Simulation summary

Calculations on the ligand exchange Hf(N(CH3)2)4 + Al(CH3)3 → Hf(N(CH3)2)3(CH3) + Al(N(CH3)2)(CH3)2 in the gas phase with ωB97M-V//ωB97X-D3(BJ) (remark: not checked against measurements) yield a heat of reaction ΔH at 298 K of 2.7 kJ mol⁻¹, a reaction Gibbs free energy (T = 100 °C, p = 1 bar) of 4.5 kJ mol⁻¹, a reaction Gibbs free energy (T = 200 °C, p = 1 bar) of 3.8 kJ mol⁻¹, a reaction Gibbs free energy (T = 300 °C, p = 1 bar) of 3.0 kJ mol⁻¹ and a reaction Gibbs free energy (T = 400 °C, p = 1 bar) of 2.0 kJ mol⁻¹.

With r2SCAN+rVV10 on rev-vdW-DF2 geometries, we obtain for an ordered monolayer of the carboxylic acid C19H38O2 (R-COOH → RCOO* + ½ H2, R = octadecyl) on bare NiAl(110) surface (remark: not checked against measurements; a small difference, which magnifies errors) an incremental reaction energy per added molecule (3.46 → 4.33 nm⁻², negative if exothermic) of -3.3 eV.

Calculations on a missing oxygen atom with 2 added hydrogen atoms near the GaN(0001)/Al2O3 interface (2.7 Å into amorphous Al2O3 from interface 1 (Ga face, (0001), of GaN)) with DFT-r2SCAN (remark: one site in one model; includes a wider rearrangement of the stack; a lower structure may be missing; the passivant doesn't stay bonded at the defect; not checked against measurements) yield an E_bind (positive = bound) referenced to 2 H atoms in vacuum, EF = EV of GaN of 4.81 eV.

With DFT-HSE06, we obtain for vacant O site in amorphous In–Ga–Zn oxide (In:Ga:Zn = 1:2:1) (averaged over 5 O sites, each coordinated by 1 In, 1 Ga and 1 Zn) (remark: a learned potential made the glass; not checked against measurements; the RPA puts such levels lower in energy) an E_CBM - E(0/2+) of 0.28 eV, a depth of the ε(+2/0) transition level below the CBM, after any downhill hop at each charge of 0.04 eV and a +2/0 transition level below the conduction band, with both charges kept at one site of 0.43 eV.

With DFT-r2SCAN, we obtain for the lanthanum vacancy in rhombohedral AlLaO3 (R-3c) (total magnetic moment 1 μB for q = -2 and 0 μB for q = -3) (remark: depends on the cell's size; such energies were too low in their lab check) a vertical emission energy for radiative capture of an electron by the defect in charge state -2 of 3.76 eV and a vertical absorption energy for exciting a valence band electron to the defect at charge -2 of 0.63 eV.

Calculations on the reaction H2* + I* → HI* + H* on Si-terminated ZrSi2(021) (axes c < a < b) with rev-vdW-DF2 yield a r‡(H–H), breaking bond of 0.99 angstrom, a H-I separation at the saddle point for the nascent bond of 1.95 angstrom, a ν_imag of the transition state (magnitude, slab frozen) of 61 cm-1, a net adsorbate charge at the transition state from Bader analysis of -0.55 e and a ΔE_ZPE‡ for the forward reaction of -0.11 eV.

Calculations on gaseous AlF2Br (name: bromodifluoroaluminium) with binary-encounter-Bethe (BEB) theory on G0W0 levels//ωB97X-D3(BJ) (remark: not checked against measurements) yield a total electron-impact ionization cross section Q_ion(100 eV) of 8.18 Å², a total electron-impact ionization cross section Q_ion(200 eV) of 6.76 Å², a total electron-impact ionization cross section Q_ion(500 eV) of 4.13 Å² and a total electron-impact ionization cross section Q_ion(1000 eV) of 2.55 Å².

Calculations on the etch step *Y + *OH + HCl(g) → *Y-Cl + H2O(g) (HCl turning OH into H2O; once the site has reacted with 1 HCl) on bixbyite-structured Y2O3 (111) surface without adsorbates (simulation cell of 1.94 nm²) with RPBE//r2SCAN+rVV10 (remark: not checked against measurements) yield a ΔE‡ relative to the adsorbed reactants of 0.64 eV, a transition-state energy minus the sum of the isolated reactant energies of 0.59 eV, a backward activation energy Ea,b (adsorbed products as reference) of 1.00 eV and an overall activation energy (maximum energy rise from any state to any later state, desorption included) of 0.64 eV.

With PBEsol on HSE06 geometries, we obtain for a complex of a lanthanum atom occupying a hafnium lattice site and a phosphorus atom occupying a silicon lattice site in HfSiO4 (I4_1/amd) (charge +1, spin 1/2, about C2v symmetry, nucleus: O with 1 Si at 1.62 Å, 1 Hf at 2.15 Å and 1 La at 2.43 Å, with the most spin, mean of 2 alike) (remark: not a gapped ground state in this method) a ¹⁷O hyperfine coupling (Axx + Ayy + Azz)/3 of -3.37 MHz, an axial component of the ¹⁷O hyperfine tensor, (A∥ − A_iso)/2 of -11.1 MHz, a ¹⁷O CQ of 2.30 MHz and a site spin magnetisation (Voronoi-cell integration) of 0.089 electrons.

Calculations on the 1st intermediate of Si-Ge cleavage by aq. OH⁻ (Si(SiH3)2(OH)-GeH3, cluster model for SiGe) (3 further explicit waters, etchant at 1 mol/L, associative path; at this point: adduct) with ωB97M-V/SMD//B3LYP-D4 yield a bond order (Wiberg) of the Si–Ge linkage to the departing fragment of 0.39, an IAO net charge q(Si) of the central atom of 0.94 e and an IAO charge on the leaving Ge of -0.20 e.

Calculations on Cl on C's site next to Si on C's site in 4H-SiC (P63mc) (4H polytype, charge +2, spin 1/2, on the hexagonal site of C and the quasi-cubic site of C, about Cs symmetry, nucleus: Si with 4 Si at 2.13 to 2.17 Å, part of the defect, 3.41 Å from the atom with the most spin) with DD-PBE0 on HSE06 geometries yield a site spin magnetisation (Voronoi-cell integration) of 0.000 electrons.

Calculations on a C atom (in C7H6O; bonded to H and 2 C; one of 5 alike) of reacted benzaldehyde (inserted into a surface Si-N bond) on amorphous Si3N4 surface with 4.3 NH2 and 4.3 NH groups per nm² (0.86 nm⁻² coverage) with r2SCAN ΔSCF on r2SCAN+rVV10 geometries (remark: not checked against measurements; one small patch, and a learned potential made the glass; the surface is metastable, as it has a lower form; other products may be lower) yield a core-level C 1s binding-energy shift (relative to C bonded to H and 2 C in gaseous benzaldehyde, a mean over 5 such atoms) of -1.18 eV, an initial-state part of the C 1s shift (relative to C bonded to H and 2 C in gaseous benzaldehyde, a mean over 5 such atoms) of -0.30 eV and a final-state (screening) part of the C 1s shift (relative to C bonded to H and 2 C in gaseous benzaldehyde, a mean over 5 such atoms) of -0.88 eV.

Calculations on an In atom (with a share of the trapped electrons; neighbours O at 2.09, 2.16 and 2.19 Å; nearest metal Zn at 2.71 Å; 2.82 Å from the defect) at an O vacancy holding one H (charge -1; as H on metal; the missing O was bonded to 1 Ga and 3 Zn; nearest metals Zn at 1.7 Å, Ga at 2.1 Å, Zn at 2.5 Å, Zn at 2.8 Å and In at 2.8 Å) in amorphous In-Ga-Zn oxide (In:Ga:Zn = 2:1:2) with DFT-r2SCAN (remark: not checked against measurements; a learned potential made the glass; it may ionize in a larger cell; metals trap two of the electrons, and in HSE06 such forms are almost never as stable as charge +1; without the cell's charged background, about 0.2 eV higher per unit of positive charge; with the core hole its sign may differ) yield a ΔEB(In 1s, initial state) with respect to the pristine-film In average of 0.52 eV and an initial-state In 1s core-level binding energy shift relative to the same atom in the defect-free structure of 0.42 eV.

With rev-vdW-DF2, we obtain for the reaction Hf(NH3)F4* → HfF4* + NH3* on Hf/N-terminated HfN(100) (remark: this method puts whole depositions too far uphill) a reaction energy with each species adsorbed separately of 0.13 eV.

Calculations on a Cu atom (in C5HCuF6O2; bonded to 2 O, and to 3 Si of the surface) of the adsorbed product of the step Si-H* + Cu(hfac)2 → Si-Cu(hfac)* + Hhfac on Si(100)-(2×1), with one H on each dimer atom (coverage 0.85 per nm²) with HSE06 ΔSCF on r2SCAN+rVV10 geometries (remark: its lab check passed, but had no case like this; its calibration, in a metal, may not carry over; the product may have lower forms; less sure for a transition metal in a compound) yield a binding energy Eb of the copper 2p3/2 level with respect to the vacuum level of the surface without adsorbates (calibrated to one measured line) of 937.52 eV.

Calculations on the etch step *TiF2 + *O + HF(g) + H2O(g) → *TiF2-F + *O-H + H2O(g) (HF splitting its H-F bond over TiF2 and O, with H2O as the proton's relay) on fluorinated rutile TiO2(110), with 5.2 terminal F and 5.2 bridging F per nm² (at a site where one Ti atom starts bonded to O at 1.86, O at 1.90, O at 1.90, O at 2.02, F at 1.97, F at 1.97 Å, 1.15 nm² cell) with r2SCAN+rVV10 (remark: not checked against measurements; sensitive to the slab's thickness; the product is barely a minimum; the surface is metastable, as it has a lower form) yield an energy of reaction from the isolated reactants to the adsorbed products, without desorption of -0.26 eV.

With LAK on r2SCAN geometries, we obtain for an O atom (bonded to 1 In and 3 Zn; 2.91 Å from the defect) at an O vacancy holding one H (charge +1; as H on metal; the missing O was bonded to 3 In and 2 Zn; nearest metals Zn at 1.9 Å, In at 2.1 Å, In at 2.5 Å, In at 2.7 Å and Zn at 2.7 Å) in amorphous In-Zn oxide (In:Zn = 1:2) (remark: such values missed their lab check; a learned potential made the glass) a ¹⁷O quadrupole coupling constant (C_Q) of -1.36 MHz.

With r2SCAN ΔSCF on r2SCAN+rVV10 geometries, we obtain for a surface Hf atom (bonded to 6 O, and to 2 F of the adsorbate; 0.8 Å below the adsorbate-free surface's top heavy atom) beside the adsorbed product of the step WF5* → WF4* + F* (earlier: WF6 dissociates at its bond to F) on HfO2(-111) (monoclinic, clean surface) (0.76 nm⁻² coverage) (remark: its lab check passed, but had no case like this; the product may have lower forms; less sure for a transition metal in a compound) a Hf 4f7/2 binding energy shift relative to the substrate peak of 0.48 eV, an initial-state contribution to the Hf 4f7/2 core-level shift relative to the substrate peak of 0.34 eV and a Hf 4f7/2 final-state shift vs. the substrate line of 0.14 eV.

With DFT-HSE06, we obtain for a complex of a carbon atom occupying an oxygen lattice site and a chlorine atom occupying an oxygen lattice site in alpha-Al2O3 (charge 0, spin 1/2, about C1 symmetry, nucleus: Al with 3 O at 1.76 to 1.87 Å, 1 C at 1.97 Å and 1 Cl at 2.19 Å, 1.97 Å from the atom with the most spin) a ²⁷Al CQ of 11.5 MHz, an EFG asymmetry parameter η of 0.59, a site spin magnetisation (Voronoi-cell integration) of 0.023 electrons, a s-projected spin magnetization within the atom's PAW sphere of 0.004 electrons, a PAW-sphere p spin population of the atom of 0.007 electrons and a d-projected spin magnetization within the atom's PAW sphere of 0.006 electrons.

Calculations on a complex of a calcium atom occupying a gallium lattice site and a nitrogen atom occupying an oxygen lattice site in monoclinic Ga2O3 (charge +3, spin 1/2, on the O site with 3 Ga at a mean 1.91 Å and the Ga site with 6 O at a mean 2.00 Å, about C1 symmetry, nucleus: Ga with 5 O at 1.84 to 2.15 Å, 2.72 Å from the atom with the most spin) with r2SCAN on HSE06 geometries (remark: the isotropic part lacks core polarization; in a test radical the isotropic part was over 25% off the all-electron value) yield an isotropic hf interaction constant a of ⁶⁹Ga of 19.7 MHz and a b(⁶⁹Ga) (axial hf term, A∥ = a + 2b) of 2.12 MHz.

Calculations on AlSb (space group F-43m) doped with 5.4×10²⁰ cm⁻³ C occupying 3.12% of the Sb sublattice (non-SOC calculation, ordered array of charge-neutral dopants, undoped r2SCAN+rVV10 cell parameters) with DFT-r2SCAN (remark: the same calculation in HSE06 missed its lab check) yield a theoretical Δ(EC − EV) of the pristine host with the same density p of jellium-compensated holes of 0.017 eV, an optical effective mass for the same hole doping modelled by a uniform neutralising background instead of dopants of 0.419 m_e and an unscreened Drude plasma frequency of the pure host with equivalent jellium-compensated hole doping of 1.33 eV.

Calculations on a complex of a hafnium atom occupying an indium lattice site and a lithium atom occupying a zinc lattice site in ZnGaInO4 (P2/m) (Ga and Zn ordered in rows, charge +1, spin 1/2, on the In site with 6 O at a mean 2.19 Å, about C1 symmetry, nucleus: O with 2 Ga at 1.97 Å and 1 Li at 2.14 Å, with the most spin) with DFT-HSE06 yield a ¹⁷O hyperfine coupling (Axx + Ayy + Azz)/3 of -52.5 MHz, an axial component of the ¹⁷O hyperfine tensor, (A∥ − A_iso)/2 of -124 MHz, a ¹⁷O CQ of -12.4 MHz, an EFG asymmetry parameter η of 0.43, a site spin magnetisation (Voronoi-cell integration) of 0.807 electrons and a s-projected spin magnetization within the atom's PAW sphere of 0.012 electrons.

With ωB97M-V with measured sublimation enthalpies and rev-vdW-DF2's formation energy of the solid, we obtain for the reaction Mo((CH3)3CN)2(N(CH3)2)2(g) + 2 SiH4(g) → MoSi2(s) + (CH3)3CNH2(g) + CH3C(CH2)CH3(g) + 2 CH3NCH2(g) + 9/2 H2(g) + 1/2 N2(g) (remark: this method missed its lab check) a reaction enthalpy at 298 K of -1.28 eV.

Calculations on a cadmium atom occupying a hafnium lattice site in ordered Hf0.5Zr0.5O2 (P2_1) (chemically ordered alloy, elemental reservoirs (Δμi = 0 for all species)) with rev-vdW-DF2 with HSE06 band edges (remark: not checked against measurements) yield a formation energy with the Fermi level at midgap of 7.42 eV and a most stable charge state with the Fermi level at midgap of -2 e.

With G0W0@ωB97X-D3(BJ)//ωB97X-D3(BJ), we obtain for gaseous RhCp(CNMe) (name: (cyclopentadienyl)(methyl isocyanide)rhodium) (remark: not checked against measurements; a ground state's spin is unsure) a binding energy of the occupied level numbered 13 from the HOMO, degenerate sets counted once of 12.9 eV, a binding energy of the occupied level numbered 14 from the HOMO, degenerate sets counted once of 13.3 eV, a binding energy of the occupied level numbered 15 from the HOMO, degenerate sets counted once of 14.1 eV, a binding energy of the occupied level numbered 16 from the HOMO, degenerate sets counted once of 14.4 eV, a binding energy of the occupied level numbered 17 from the HOMO, degenerate sets counted once of 16.4 eV and a binding energy of the occupied level numbered 18 from the HOMO, degenerate sets counted once of 17.0 eV.

Calculations on an 8-layer stack of BN in Ab Bc Ca Ab Bc Ca Ab Bc stacking (sites labeled bottom to top, uppercase for anions and lowercase for cations) with optB86b-vdW (remark: not checked against measurements; this method probably binds layers somewhat too strongly) yield an Eb per interface of 25.78 meV/Å^2.

With r2SCAN+rVV10, we obtain for Co/Ir(111) (single adatom, 3% biaxial tensile strain) an adatom–Ir bond length (shortest) at the lowest-barrier diffusion transition state of 2.35 angstrom, a transition-state height above the clean surface's topmost atom, for the lowest-barrier hop of 1.76 angstrom, a net atomic charge from Bader analysis at the saddle of the easiest hop of 0.47 e and a Hirshfeld spin moment (absolute value) of the diffusing adatom at the top of the lowest hopping barrier of 2.27 Bohr magnetons.

Calculations on NH2NH adsorbed on the (321) face of molybdenum with an existing adlayer of 1.8 acac/nm² (1.67 nm² cell, acac: acetylacetonate) with RPBE//rev-vdW-DF2 (remark: the same calculation in rev-vdW-DF2 missed its lab check on clean surfaces; the layer has a lower arrangement that the search missed) yield an energy of formation from NH3(g) and H2(g) of 0.87 eV.

Calculations on Ca on Si's site in RuSi (Pm-3m) (rich limits set by the pure elements or spontaneous vacancies, ignoring other compounds) with DFT-r2SCAN (remark: not checked against measurements; may not be converged with the cell's size) yield a Ca impurity formation energy in the Ru-rich limit, referenced to bulk Ca of 0.91 eV and a Ca impurity formation energy in the Si-rich limit, referenced to bulk Ca of 1.18 eV.

With HSE06 (partly with r2SCAN force constants) + T-matrix, we obtain for boron on a lattice site in diamond-cubic Ge (Fd-3m) (q = -1) (remark: not checked against measurements; from a small supercell, whose images affect the defect strongly) a lowest resonant phonon-scattering frequency, sharp or broad, from the scattering phase shifts of 3.9 THz.

Calculations on an O vacancy near the interface of amorphous SiO2 on monolayer MoS2 (a-SiO2 side, 7.5 Å from interface 1, site with 2 Si nearest neighbors) with HSE06+D3(BJ) (remark: one site in one model; includes a wider rearrangement of the stack; not converged with the cell's size; this method missed its lab check) yield a disproportionation energy U_eff for 2 D^q → D^(q+1) + D^(q−1), q = +1 of -2.73 eV.

Calculations on the reaction Al* + F* + Hacnac(g) → Al(acnac)* + HF(g) (acnac = 4-iminopent-2-en-2-olate) at the added Al atom (originally bonded to 5 F) on α-AlF3 (01-12) surface with one additional AlF3 unit on it (surface area of 1.92 nm² per cell) with r2SCAN+rVV10 (remark: not checked against measurements; a state may be metastable) yield a reaction energy for uptake of the ligand of -0.50 eV.